1. a Ga dangling bond (backed by two As and one O) with added H near the interface of Al2O3 on cation-terminated In0.5Ga0.5As(001), 0.3 Å into the In0.5Ga0.5As from interface 2, the lower cation-terminated (001) face of In0.5Ga0.5As against Al2O3: hybrid DFT (HSE06) (remark: one site in one model) total spin magnetic moment (q = 0) 0.00 Bohr magnetons
2. complex of H with a Si dangling bond (three Si neighbors) in the vicinity of the Si(001)/HfO₂ interface, distance from interface 1 0.6 Å, within Si, upper (001) face adjoining HfO₂: hybrid DFT (HSE06) (remark: one site in one model) total spin magnetic moment (q = 0) 0.00 Bohr magnetons
3. isolated lithium adatom on an unsupported 2H-MoS₂ monolayer: hybrid DFT (HSE06) (remark: such sites, shapes and spins missed their lab check) total spin magnetization for charge state +1 0.0 Bohr magnetons, shortest Li–S bond length, charge state +1 2.41 Å, vertical distance of Li above the outermost atomic plane, charge +1 1.55 Å, q_Bader(Li), charge state +1 0.91 e, total spin magnetization for charge state 0 1 Bohr magnetons, shortest Li–S bond length, charge state 0 2.37 Å
4. complex of Cl with a Si dangling bond (three Si neighbors) in the vicinity of the Si(001)/Al₂O₃ interface, distance from interface 1 0.9 Å, within Si, upper (001) face adjoining Al₂O₃: hybrid DFT (HSE06) (remark: one site in one model; the passivant also bonds to other atoms) total spin magnetic moment (q = 0) 0.00 Bohr magnetons, nearest-neighbor distance of the Cl atom, to Si, charge state 0 2.094 Å, Q(Cl) from IAO analysis, charge state 0 -0.12 e